Calculated properties

Ir2CoGa (space group P4/mmm)
functional: DFT (r2SCAN)
remark: not the ground state; doubtful
C$_{44}$: 134.5 GPa
Poisson's ratio (Hill): 0.337
polycrystalline P-wave velocity: 4.851 km s⁻¹
isotropic aggregate V$_S$: 2.408 km s⁻¹
Debye temperature derived from elastic moduli: 337.7 K

magnesium lead sulfide (MgPb$_4$S$_5$) (space group R-3m)
functional: MACE-MPA-0 (machine-learned potential)
C$_{44}$: 37.17 GPa
Poisson's ratio (Hill): 0.304
polycrystalline P-wave velocity: 3.574 km s⁻¹
isotropic aggregate V$_S$: 1.895 km s⁻¹
Debye temperature derived from elastic moduli: 214.9 K

AgCN (space group P6mm)
functional: optB86b-vdW
remark: doubtful: it relaxed to a cell whose proportions differ from the given one's by over 8%
C$_{44}$: -0.47 GPa

ilmenite-type ZnGeO$_3$ (space group R-3)
functional: DFT-PBEsol
C$_{44}$: 26.22 GPa
max. Γ phonon freq. (computed cell): 675.6 cm⁻¹
Poisson's ratio (Hill): 0.363
polycrystalline P-wave velocity: 6.468 km s⁻¹
isotropic aggregate V$_S$: 3.001 km s⁻¹
Debye temperature derived from elastic moduli: 467.9 K

indium gallium antimonide (In$_3$Ga$_2$Sb$_5$) (space group R3m)
functional: PET-OMat-S (machine-learned potential)
C$_{44}$: 17.44 GPa
Poisson's ratio (Hill): 0.279
Vickers hardness predicted by an empirical model: 2.962 GPa
polycrystalline P-wave velocity: 3.463 km s⁻¹
isotropic aggregate V$_S$: 1.916 km s⁻¹
Debye temperature derived from elastic moduli: 196.3 K

Cd$_2$BeSTe$_2$ (space group I-4m2)
functional: PET-OMAD-S (machine-learned potential)
C$_{44}$: 27.23 GPa
Poisson's ratio (Hill): 0.323
polycrystalline P-wave velocity: 3.818 km s⁻¹
isotropic aggregate V$_S$: 1.952 km s⁻¹
Debye temperature derived from elastic moduli: 217.8 K

cesium yttrium telluride (CsYTe$_2$) (space group R3m)
functional: PET-OMat-S+D3(BJ) (machine-learned potential)
C$_{44}$: 18.20 GPa
Poisson's ratio (Hill): 0.264
polycrystalline P-wave velocity: 3.146 km s⁻¹
isotropic aggregate V$_S$: 1.782 km s⁻¹
Debye temperature derived from elastic moduli: 175.0 K

intermetallic SrMgAl$_4$ (space group P6/mmm)
functional: PET-MAD-S 1.6 (machine-learned potential)
C$_{44}$: 26.32 GPa
Poisson's ratio (Hill): 0.247
polycrystalline P-wave velocity: 5.518 km s⁻¹
isotropic aggregate V$_S$: 3.198 km s⁻¹
Debye temperature derived from elastic moduli: 375.1 K